First-principles data

With r2SCAN, we obtain for Ta3W2Ti intermetallic (space group Cmm2, no. 35) a DOS near EF (about ±0.2 eV) of 1.098 states/eV per atom, a polarization-averaged intraband plasma energy of 5.797 eV and a ρ × λ (directional average) of 7.200 10⁻¹⁶ Ω m².

Calculations on Ca2ZnGa intermetallic (space group Fm-3m, no. 225) with SCAN yield a DOS near EF (about ±0.2 eV) of 0.526 states/eV per atom and a mean magnitude of the group velocity on the Fermi surface of 7.477 10⁵ m/s.